First-principles data

1. amorphous InGaZnO_x (In/Ga/Zn molar ratio 1/3/2), Ga atom (bonded to 5 O; 3.13 Å from the defect) at interstitial H (charge -1; as a hydroxyl; nearest metals Zn at 2.4 Å, Zn at 2.5 Å, Zn at 2.8 Å, In at 2.9 Å and Ga at 2.9 Å): HSE06 on r2SCAN geometries (remark: such values missed their lab check; a learned potential made the glass; metals trap two of the electrons, and in HSE06 such forms are almost never as stable as charge +1; the sign means little, as η is near 1) C_Q(⁷¹Ga) -15.2 MHz
2. a-InGaO (In:Ga = 1:5), Ga atom (bonded to 6 O at 1.92 to 2.06 Å), defect-free, melt-quenched sample 2: r2SCAN with semicore states (remark: such values missed their lab check; a learned potential made the glass) C_Q(⁷¹Ga) 11.5 MHz
3. a-GaZnO (Ga:Zn = 5:1), Ga atom (bonded to 5 O at 1.84 to 2.02 Å), defect-free, melt-quenched sample 1: HSE06 on r2SCAN geometries (remark: such values missed their lab check; a learned potential made the glass) C_Q(⁷¹Ga) -12.2 MHz
4. amorphous InGaZnO4 generated with a cooling rate of 270 K/ps, Ga atom (bonded to 4 O; 3.79 Å from the defect) at an O vacancy holding one H (charge -1; as H on metal; the missing O was bonded to 2 In, 1 Ga and 1 Zn; nearest metals In at 1.9 Å, Ga at 1.9 Å, Zn at 2.0 Å, In at 2.7 Å and Ga at 3.6 Å): LAK on r2SCAN geometries (remark: such values missed their lab check; a learned potential made the glass; it may ionize in a larger cell; metals trap two of the electrons, and in HSE06 such forms are almost never as stable as charge +1) C_Q(⁷¹Ga) -16.0 MHz
5. amorphous InGaZnO_x (In/Ga/Zn molar ratio 2/2/1), Ga atom (bonded to 4 O at 1.80 to 1.87 Å), defect-free, melt-quenched sample 4: HSE06 on r2SCAN geometries (remark: such values missed their lab check; a learned potential made the glass) C_Q(⁷¹Ga) 14.2 MHz
6. Ga2O3 with an amorphous structure, Ga atom (bonded to 4 O at 1.80 to 1.86 Å), defect-free, melt-quenched sample 2: r²SCAN (remark: such values missed their lab check; a learned potential made the glass) C_Q(⁷¹Ga) 11.2 MHz, asymmetry parameter of the nuclear quadrupole interaction 0.52
7. a-InGaO (In:Ga = 3:1), Ga atom (bonded to 5 O; 3.84 Å from the defect) at an O vacancy (charge +2; the missing O was bonded to 3 In and 1 Ga; nearest metals Ga at 1.9 Å, In at 2.3 Å, In at 2.5 Å, In at 2.5 Å and In at 3.4 Å): LAK on r2SCAN geometries (remark: such values missed their lab check; a learned potential made the glass; includes a lasting rearrangement of the glass) C_Q(⁷¹Ga) 17.5 MHz
8. a-InGaO (In:Ga = 1:2), Ga atom (bonded to 4 O; 3.02 Å from the defect) at an O vacancy holding one H (charge -1; as H on metal; the missing O was bonded to 2 In and 1 Ga; nearest metals Ga at 1.5 Å, In at 2.0 Å, In at 2.4 Å, Ga at 3.0 Å and Ga at 3.4 Å): HSE06 on r2SCAN geometries (remark: such values missed their lab check; a learned potential made the glass; metals trap two of the electrons, and in HSE06 such forms are almost never as stable as charge +1) C_Q(⁷¹Ga) -14.9 MHz
9. amorphous InGaZnO_x (In/Ga/Zn molar ratio 1/1/2), Ga atom (neighbours O at 1.80, 1.82 and 1.86 Å; H at 1.68 Å; nearest metal Zn at 2.88 Å; 1.68 Å from the defect) at an O vacancy holding one H (charge +1; as H on metal; the missing O was bonded to 1 In, 1 Ga and 2 Zn; nearest metals Zn at 1.9 Å, Ga at 1.9 Å, In at 2.2 Å, Zn at 2.4 Å and In at 3.4 Å): r²SCAN (remark: such values missed their lab check; a learned potential made the glass; the sign means little, as η is near 1) C_Q(⁷¹Ga) 16.0 MHz, asymmetry parameter of the nuclear quadrupole interaction 0.93
10. amorphous InGaZnO_x (In/Ga/Zn molar ratio 1/2/1), Ga atom (bonded to 4 O; 3.51 Å from the defect) at an O vacancy (charge 0; the missing O was bonded to 1 In, 1 Ga and 1 Zn; nearest metals Ga at 1.6 Å, Zn at 1.8 Å, In at 2.0 Å, Zn at 3.4 Å and Ga at 3.5 Å): LAK on r2SCAN geometries (remark: such values missed their lab check; a learned potential made the glass) C_Q(⁷¹Ga) 7.1 MHz